Within DFT (r2SCAN), intermetallic NiAlSn [F-43m] is found to have a C<sub>abs</sub>/V of a small sphere in water (400–700 nm) of 11 μm²/μm³ and a C<sub>abs</sub>/V of a small sphere in water (700–1350 nm) of 12 μm²/μm³.
the cobalt protactinium uranium sulfide CoPaUS<sub>4</sub> [P-1] was studied in DFT (r2SCAN), where its electron effective mass equals 7.70 m0.
Within DFT (r2SCAN), the potassium sodium zirconium fluoride KNaZrF<sub>6</sub> [P-31c] is found to have an average Bader volume per K atom of 21.0 Å³, an average Bader volume per Na atom of 8.2 Å³, an average Bader volume per Zr atom of 9.9 Å³ and an average Bader volume per F atom of 18.6 Å³.
the praseodymium samarium chloride PrSmCl<sub>3</sub> [C2/m] was studied in r²SCAN+rVV10, where its volume equals 28.2 Å^3/atom.
Within hybrid DFT (HSE06), C<sub>8</sub>H<sub>12</sub>FN<sub>7</sub>O<sub>3</sub> [P-1] is found to have a theoretical E<sub>gap</sub> of 4.08 eV.
SrCu2In3 [Cmcm] was studied in DFT (r2SCAN), where its average Bader volume per Sr atom equals 21.9 Å³, its average Bader volume per Cu atom equals 17.1 Å³ and its average Bader volume per In atom equals 26.0 Å³.
intermetallic Ca<sub>2</sub>AuBi [Fm-3m] was studied in r²SCAN+rVV10, where its shear modulus G equals 28.1 GPa, its Young's modulus E equals 70.5 GPa, its transverse contraction ratio equals 0.26, its density equals 7.57 g/cm3, its bulk modulus equals 48.3 GPa and its universal anisotropy index (5G_V/G<sub>R</sub> + K<sub>V</sub>/K<sub>R</sub> − 6) equals 0.48.
the cobalt nickel germanide Co<sub>4</sub>Ni<sub>15</sub>Ge [P4/mmm] was studied in DFT (r2SCAN), where its d<sub>NN</sub>(Co–Ni) equals 2.46 Å, its nearest-neighbour Ni–Ni distance equals 2.46 Å and its d<sub>NN</sub>(Ni–Ge) equals 2.47 Å.
the cesium silver manganese chloride CsAg<sub>4</sub>Mn<sub>3</sub>Cl<sub>12</sub> [R32] was studied in r²SCAN+U+rVV10, where its d<sub>NN</sub>(Mn–Cl) equals 2.43 Å, its d<sub>NN</sub>(Ag–Cl) equals 2.46 Å and its d<sub>NN</sub>(Cs–Cl) equals 3.49 Å.
Within hybrid DFT (HSE06), the cesium rubidium manganese fluoride CsRbMnF<sub>6</sub> [F-43m] is found to have a maximum absolute site-projected moment within Mn spheres of 2.54 μB.
Within DFT (r2SCAN), intermetallic V<sub>10</sub>Mn [C2/m] is found to have a theoretical E<sub>gap</sub> of 0.00 eV.
Ru<sub>2</sub>I<sub>3</sub>Br<sub>3</sub> [Pm] was studied in r²SCAN+rVV10, where its formation energy from the elements equals -0.27 eV/atom.
the barium aluminum nitride Ba<sub>3</sub>Al<sub>2</sub>N<sub>4</sub> [C2/c] was studied in DFT (r2SCAN), where its Bader partial charge averaged over Ba sites equals 1.34 e, its Bader partial charge averaged over Al sites equals 2.43 e and its Bader partial charge averaged over N sites equals -2.22 e.
the calcium chromium vanadium oxide Ca<sub>2</sub>CrVO<sub>7</sub> [Cm] was studied in r²SCAN+U, where its electric field gradient V<sub>zz</sub> at Ca equals 2.52 ×10²¹ V/m², its (V<sub>xx</sub> − V<sub>yy</sub>)/V<sub>zz</sub> at the Ca site equals 0.85, its modulus of the calcium nuclear quadrupole coupling e²Qq/h equals 2.49 MHz, its highest nuclear quadrupole resonance frequency of calcium equals 0.492 MHz, its electric field gradient V<sub>zz</sub> at Cr equals 7.85 ×10²¹ V/m² and its (V<sub>xx</sub> − V<sub>yy</sub>)/V<sub>zz</sub> at the Cr site equals 0.58.
PbFe<sub>3</sub>(CO<sub>3</sub>)<sub>4</sub> [C2] was studied in r²SCAN+U, where its volume equals 11.1 Å^3/atom.
Within DFT (r2SCAN), intermetallic SrRuZnGa<sub>2</sub> [P4/mmm] is found to have an average Bader volume per Sr atom of 20.6 Å³, an average Bader volume per Ru atom of 22.8 Å³, an average Bader volume per Zn atom of 21.0 Å³ and an average Bader volume per Ga atom of 22.7 Å³.